{"compound": "tetragonal Cr2 Si2 Th1", "space_group": "I4/mmm", "system": "neutral Cr_i, 25-atom cell, μ_i = μ_i(pure element)", "method": "DFT (PBEsol)", "E_f [eV]": 3.1}
{"compound": "InB2PAs2", "space_group": "P3m1", "system": "C substituting for B (next to 4 As), 1 in 8", "method": "r2SCAN meta-GGA", "density of states N(E) averaged over approximately E_F ± 0.4 eV [states/eV per atom]": 0.117}
{"compound": "C49 HfSi2", "space_group": "Cmcm", "system": "(001) surface, 3.6 Å film", "method": "DFT (PBE)", "vacuum work function [eV]": 4.1, "lab value": "HfSi2 (Cmcm): work function = 4.51 eV (298 K)"}
{"compound": "monoclinic Si5 Sn1", "space_group": "C2/m", "method": "DFT-LDA", "bulk elastic modulus [GPa]": 83}